Task: estimate the r²SCAN+D3(BJ) result for CaCs2I2Cl2 (I4/mmm, tetragonal) (remark: doubtful: the cell and its end members may not have kept one structure).
Answer: formation energy referenced to the I4/mmm phases of Cs2CaI4 and Cs2CaCl4 84.08 meV atom⁻¹